Computed values

## SrPtCuAs2 (P4/nmm), neutral As self-interstitial (As(i)), 30-atom host supercell, chemical potentials taken from the elemental phases
r²SCAN results
defect formation energy: 1.92 eV